DFT results

IrAl in Pm-3m, free-standing 1.33 nm diameter [111] nanowire, 54 atoms per repeat, as Al27Ir27 | PBEsol on rescaled r²SCAN geometries (remark: functionals differ widely on its moments; its moments gain little, and may vanish with more k-points) | g(E_F), electronic density of states per atom at the Fermi level 0.649 states/(eV atom)
amorphous InGaZnO4, O atom (bonded to 3 In and 1 Zn at 1.94 to 2.25 Å), defect-free, melt-quenched sample 3 | DFT (r2SCAN) (remark: such values missed their lab check; a learned potential made the glass) | nuclear quadrupole coupling constant C_Q of ¹⁷O -1.61 MHz | asymmetry parameter η of the electric field gradient tensor 0.85
AbA-BcB-CaC-BcB stacked 4L WS2, atomic planes listed from the bottom, A/B/C for anions and a/b/c for cations | optB86b-vdW (remark: not checked against measurements) | lattice constant a (taken from the isolated layer and kept fixed) 3.168 angstrom | interlayer E_bind (per interface) 25.06 meV/Å^2 | out-of-plane potential difference (top minus bottom, in vacuum) -57.9 mV | P_2D (out of plane, positive upward) -0.513 pC/m
SiCl(CH3)3 adsorbed on Cu(111) | optB88-vdW//rev-vdW-DF2 (remark: the same calculation in rev-vdW-DF2 missed its lab check) | energy of adsorption (negative = exothermic) -0.56 eV | energy of formation from CH4(g), SiH4(g), HCl(g) and H2(g) -0.94 eV
O2 Si1 in P3_121, trigonal α-quartz lattice, stretched along [10-11], other strains unconstrained | DFT (r2SCAN) (remark: not checked against measurements; the indices depend on the axes' setting, which may be turned 180° about c from the usual one) | ε_eng at peak tensile stress 32.5 %
Ir, substitutional germanium dopant | RPBE (remark: the same calculation in PBEsol missed its lab check) | relaxation volume 0.5 Å3 | biaxial strain coefficient of the formation energy, (111) plane, tensile strain positive -17 meV/% | strain derivative of the defect formation energy under uniaxial tension along [100] -5 meV/%
strontium-doped tetragonal HfO2 (space group P42/nmc) with Sr on 3.12% of its cation sites and compensating vacancies on 1.56% of its O sites, polar-phase (111) in-plane lattice, ε_∥ = +1%, this phase in its lowest-energy epitaxial orientation, single quasirandom Hf31SrO63 supercell | r²SCAN+rVV10 (remark: the tetragonal cell is distorted, and is tetragonal only on average) | average QTAIM atomic charge of Sr 1.60 e | average QTAIM atomic charge of Hf 2.73 e | average QTAIM atomic charge of O -1.37 e
HfO2(-111) (monoclinic, hydroxylated, terminal OH 2.3/nm², bridging OH 2.3/nm²), band of the bend of OH bonded to two Hf (mixed with the W-O stretch of O bonded to W; the highest in wavenumber of 4 such; one mode per cell) at the reacting site after the step O-H* + WF6 → O-WF5* + HF, computational cell 1.3 nm² in area | r²SCAN+rVV10 (remark: not checked against measurements; the product may have lower forms) | surface-normal component of the infrared intensity per cell 0.9 km/mol
polar orthorhombic (Pca21) Hf0.5Zr0.5O2 with Gd on 12.5% of the cation sites and compensating vacancies on 3.12% of the O sites, ε_biax = 0%, (001) film, one Hf14Zr14Gd4O62 SQS, monodomain, axes: 1 long, 3 along P (P = 0 in fluorite) | r²SCAN+rVV10 (remark: not checked against measurements) | elastic stiffness C44 76 GPa | elastic stiffness C55 63 GPa | elastic stiffness C66 100 GPa
decomposition of adsorbed cyclo[CH2CH2CH2CH2CH2] to adsorbed cyclo[CH2CH2CH2CH2CH] and adsorbed H on Si-terminated tetragonal MoSi2(112) | rev-vdW-DF2 (remark: this method missed its lab check) | intrinsic activation energy of the surface step, from the adsorbed reactant 1.26 eV | transition-state energy referenced to the vapor-phase reactant 0.82 eV
pair of neutral Xe atoms in vacuum, state: lowest found, energy reference: free atoms | scalar-relativistic ωB97M-V (remark: the same calculation in r2SCAN missed its lab check on noble gases' repulsion below 80 eV) | interaction energy ΔE_int at 2.4 Å 5.918 eV | interaction energy ΔE_int at 2.6 Å 3.342 eV | interaction energy ΔE_int at 2.8 Å 1.843 eV | interaction energy ΔE_int at 3 Å 0.983 eV | interaction energy ΔE_int at 3.25 Å 0.418 eV | interaction energy ΔE_int at 3.5 Å 0.155 eV
C3 Lu2 Mo2 in C2/m, r²SCAN geometry, b < c < a setting | r²SCAN + Boltzmann transport with a constant mean free path (remark: this method missed its lab check; the mean Hall coefficient's sign depends on the scattering that is assumed; the bands' parts of the mean Hall coefficient nearly cancel, so unequal scattering could change even its sign; so anisotropic that a polycrystal's value can lie far from the mean) | ordinary ⟨R_H⟩ (295 K, B → 0, orientation average) 1.46 ×10⁻¹⁰ m³/C
the reaction RuH2(PF3)4(g) + 3 [AlH(CH3)2]2(g) → RuAl6(s) + 4 PF3(g) + 4 H2(g) + 12 CH3(g) | rev-vdW-DF2 (remark: this method missed its lab check, putting depositions too far uphill) | ZPE-uncorrected reaction energy (electronic energies only) 23.32 eV | Gibbs free energy change at 200 °C for gaseous reactants and products each at 1 bar 11.31 eV | Gibbs free energy change at 300 °C for gaseous reactants and products each at 1 bar 9.13 eV | Gibbs free energy change at 400 °C for gaseous reactants and products each at 1 bar 6.97 eV
acetic acid adsorbed on hydroxylated bixbyite In2O3(111), with 3.4 bridging OH per nm², associative (non-dissociative) adsorption at 0.56 nm⁻² | r²SCAN+rVV10 (remark: at best metastable, as a reacted form is lower in r2SCAN+rVV10) | shortest adsorbate–surface O–In distance 2.12 angstrom | shortest adsorbate–surface C–O distance 1.46 angstrom | shortest H···O hydrogen-bond distance in O-H···O, adsorbate as donor 1.97 angstrom | largest change in C-O bond length on adsorption 0.134 angstrom | largest adsorption-induced change in C-C bond length 0.023 angstrom | largest change in O-H bond length on adsorption 0.014 angstrom
aqueous cleavage of the Ge-H bond of GeH(GeH3)2-H (a cluster model of germanium) by HF with HCl, microsolvated by 3 additional H2O, c(preassociated etchant) = 1 mol/L, direct path without an adduct | PBE0-D3(BJ)/SMD//B3LYP-D4 (remark: this method missed its lab check; the change with temperature is unreliable; ωB97M-V's barriers for Ge and SiGe are far above those from measured etch rates) | log10 of the Eyring rate constant per bond (s⁻¹) at 80 °C and 1 M preassociated etchant -5.9
surface reaction CH3C(ads) → CH3(ads) + C(ads) on Ru/Si-terminated, CsCl-structured RuSi(110) | rev-vdW-DF2 (remark: this method missed its lab check) | intrinsic activation energy of the surface step, from the adsorbed reactant 1.75 eV
the gas-phase dissociative ionization e⁻ + Mo(C4H6) → Mo⁺ + 1,3-C4H6 + 2 e⁻, ligand: butadiene | PBE0-D3(BJ)//ωB97X-D3(BJ) (remark: not checked against measurements; a ground state's spin is unsure) | thermochemical threshold E_th(0 K) 8.37 eV
organosilicate glass (SiCOH) with one methyl group to three Si (modelled as Si30C10O55H30), reaction Si-O + H2O → Si-OH + H-O of one molecule with one Si-O bond, at one 1.6 Å bond picked as typical, with the attacked Si bonded to 4 O, and the leaving O to 2 Si at an angle of 164° to the bond | transition-state theory on r²SCAN+rVV10 (remark: not checked against measurements; the glass is a bond-switching model; a higher saddle may lie on the way; no tunnelling or back reaction) | log₁₀(k_0/s⁻¹) at 900 °C, with the zero-point term absorbed into the prefactor k_0 11.6
the reaction Ru(CO)3* → Ru(CO)2* + CO* on Al-terminated RuAl(100) | optB88-vdW//rev-vdW-DF2 (remark: this method puts whole depositions too far uphill) | reaction energy with each species adsorbed separately 0.87 eV
reaction PO2F(g) → PO2(g) + F(g) | PBE0-D3(BJ)//ωB97X-D3(BJ) (remark: not checked against measurements) | bond dissociation energy at 0 K 5.00 eV
a-In-Ga-O (cation ratio In:Ga = 3:1), In atom (bonded to 5 O at 2.03 to 2.31 Å), defect-free, melt-quenched sample 2 | LAK on r²SCAN geometries (remark: such values missed their lab check, which had only other elements; a learned potential made the glass) | indium-115 quadrupolar coupling C_Q 215 MHz
CH3CCH2 on W(110) | rev-vdW-DF2 | shortest C-W distance (adsorbate C, surface W) 2.21 angstrom | shortest H-W distance (adsorbate H, surface W) 2.04 angstrom | length of the longest C-H bond within the adsorbed species 1.16 angstrom | largest C-C bond length inside the adsorbate 1.52 angstrom
polar dissociation of an isolated CH2I2 molecule to CH2I⁺ and I⁻ by electron impact | PBE0-D3(BJ)//ωB97X-D3(BJ) (remark: not checked against measurements) | thermochemical threshold E_th(0 K) 7.62 eV
Zr(NMe2)4 adsorbed on Si(100)-(2×1), with one Cl on each dimer atom, associative (non-dissociative) adsorption at 0.85 nm⁻² | RPBE-D3//r²SCAN+rVV10 (remark: not checked against measurements; the gap nearly closes, so it's sensitive to the cell and method; at best metastable, as a reacted form is lower in r2SCAN+rVV10) | adsorption energy, defined as E(adsorbate/surface) − E(surface) − E(free adsorbate) -0.57 eV